- C4H8N3O4As in P1, at 0.5 GPa: rev-vdW-DF2 (remark: doubtful) reciprocal of the direction-averaged inverse hole effective mass 4.608 m_0
- Sn4SiS4Se6 in P3m1: rev-vdW-DF2 (remark: doubtful: the gap is so narrow that the bands may be inverted) reciprocal of the direction-averaged inverse hole effective mass 0.660 m_0
- Ga4Al3As7 in R3, at 4 GPa: LAK (remark: doubtful: the result may owe much to the strain of another method's geometry) calculated band gap 2.04 eV
- Li2CaMgBr6 in R3: GGA-PBEsol density ρ 3.661 g/cm^3, average nearest-neighbor distance 2.670 Å, a 6.825 Å, lattice constant c 18.81 Å, mean Br-site bond distance (CN = 4) 2.750 Å
- AuCaIrLa in Amm2, #38: GGA-PBEsol ΔEf -0.64 eV per atom
- CaCu3Si2 in P6/mmm, #191: GGA-PBEsol lowest zone-centre optic mode frequency (negative when imaginary) 120.8 1/cm
- ordered Ti0.75Hf0.25S0.25Se1.75 in Cm, #8, at the lattice parameters of Sn3HfSSe7: r2SCAN+rVV10 average nearest-neighbor distance 2.554 Å, mean Ti-site bond distance (CN = 6) 2.609 Å
- NiAs-type CrS, at the lattice parameters of TiS: LDA calculated band gap 0.00 eV
- Al3Ga2NP4 in R3m, #160: SevenNet-l3i5 (machine-learned potential) volume 18.5 Å3/atom
- V2FeGaN in P4/mmm: r²SCAN ΔEf -0.53 eV per atom
- Mg2Ni2Si3 in C2/m, #12, uniaxial strain ε = +1% along [100]: r²SCAN a 9.273 Å, b 3.766 Å, lattice constant c 6.291 Å, density ρ 4.251 g/cm^3, average nearest-neighbor distance 2.381 Å, smallest first-neighbour distance of magnesium 2.578 Å
- CdCu2GeS4 in P1, #1: WC electron effective mass 0.11 m_0
- FeGeRh2 in I4/mmm, #139, FM configuration: r²SCAN volume 13.5 Å3/atom
- Au4Mn in C2/m, #12: r²SCAN (remark: not the ground state) calculated band gap 0.00 eV
- Ba2GeO6Zr in P4/mmm, #123, ordering with P4/mmm symmetry, 33% of pairs unlike: GGA-PBEsol volume 13.4 Å3/atom
- BaGe4O9 in P321, #150, (11-20) biaxial strain, ε = +1.6%: r²SCAN strain component in the direction normal to (11-20) -1.328 %